crystal, space group, case, theory, electronic density of states near the Fermi level (within about 0.2 eV) [states/eV per atom]
ordered PdGe0.5Si0.5, P4mm, "(1 1 0) face, 14.5 Å slab", HISS, 0.184
TiPo, P6_3/mmc, "(10-10) face, 6.4 Å slab", r2SCAN, 0.883
MgLaSn, P4/nmm, "(1 0 0) face, 13.8 Å slab", r2SCAN+SOC, 0.767
ScRhPtIn, I-4m2, "(1 0 0) face, 6.4 Å slab", r2SCAN+D3(BJ)-ATM, 0.516